Simulation summary

DFT (r2SCAN) run on Ge2SeS in Pmc21 (remark: doubtful: it includes the strain energy of another functional's geometry) finished: energy of mixing from GeSe and GeS in the Pnma structure = 5.588 meV/atom